First-principles data

Task: estimate the CHGNet 0.3.0 (machine-learned potential) result for Ba3FeO8Ru [#160].
Answer: highest Γ-point phonon frequency of the simulation cell 738.7 cm^-1

Task: estimate the HSE06 result for the (100) surface of ZrPd3 [I4/mmm] (5.9 Å film).
Answer: DOS within ~0.2 eV of EF 0.367 states/eV per atom

Q: What does PET-OMat-S (machine-learned potential) give for the (010) surface of CrPt5 [Cmmm] (17.5 Å film)?
A: The surface energy per unit area is 1.7 J/m².

Q: What does HSE06 give for a neutral Te vacancy (site 7 of 7) in MgZn7SeTe7 [Cm] (32-atom cell, from the pure elements) (remark: doubtful: it includes the strain energy of another functional's geometry)?
A: The defect formation energy is 3.3 eV.